amorphous Ga-Zn-O with Ga:Zn = 2:1, O atom (bonded to 3 Ga; 3.07 Å from the defect) at an O vacancy (charge +2; the missing O was bonded to 2 Ga and 1 Zn; nearest metals Zn at 2.2 Å, Ga at 2.7 Å, Ga at 3.3 Å, Ga at 3.5 Å and Zn at 3.5 Å)
functional: LAK on r2SCAN geometries
remark: such values missed their lab check; a learned potential made the glass
¹⁷O C_Q: 4.70 MHz

am-InGaZnO₄, O atom (bonded to 3 In and 1 Ga; 3.40 Å from the defect) at an O vacancy with one H 3.5 Å away (charge -1; as H on metal; the missing O was bonded to 3 In and 1 Ga; the metals nearest to the vacant site are In at 1.6 Å, In at 1.8 Å, In at 2.2 Å, Zn at 3.5 Å and Ga at 3.6 Å)
functional: r2SCAN
remark: such values missed their lab check; a learned potential made the glass; metals trap two of the electrons, and in HSE06 such forms are almost never as stable as charge +1
¹⁷O C_Q: 1.58 MHz
ηQ: 0.81